First-principles data

DFT-r2SCAN predicts that Hf4MoC3N2 (space group R-3m, rhombohedral) has an interband ε2 (0.5 eV) of 65, an interband ε2 (0.75 eV) of 37, an interband ε2 (1 eV) of 30, an interband ε2 (1.25 eV) of 32, an interband ε2 (1.5 eV) of 27 and an interband ε2 (2 eV) of 8.8.
DFT-r2SCAN predicts that La2Pd5Si (space group I4mm, tetragonal) has an interband ε2 (3 eV) of 10 and an interband ε2 (5 eV) of 8.8.
DFT-r2SCAN gives Cu8Al2Si (space group C2/m, monoclinic) an interband ε2 (3 eV) of 11 and an interband ε2 (5 eV) of 7.3.
r2SCAN+rVV10 predicts that La3GeTe2 (space group Immm, orthorhombic) has an interband ε2 (3 eV) of 7.4 and an interband ε2 (5 eV) of 9.9.
r2SCAN+rVV10 predicts that Ba2Rh2SnSi (space group P4mm, tetragonal) has an interband ε2 (3 eV) of 9.3 and an interband ε2 (5 eV) of 4.3.
DFT-r2SCAN gives Th7Ru3 (space group P6_3mc, hexagonal) an interband ε2 (0.5 eV) of 152, an interband ε2 (0.75 eV) of 99, an interband ε2 (1 eV) of 72, an interband ε2 (1.25 eV) of 54, an interband ε2 (1.5 eV) of 42 and an interband ε2 (2 eV) of 27.
DFT-r2SCAN predicts that FeCo (space group Cmmm, orthorhombic) has an interband ε2 (3 eV) of 18 and an interband ε2 (5 eV) of 5.0.
r2SCAN+rVV10 predicts that Ba3La3YTe8 (space group R-3m, rhombohedral) has an interband ε2 (0.5 eV) of 3.2, an interband ε2 (0.75 eV) of 1.9, an interband ε2 (1 eV) of 0.74, an interband ε2 (1.25 eV) of 0.62, an interband ε2 (1.5 eV) of 1.4 and an interband ε2 (2 eV) of 0.63.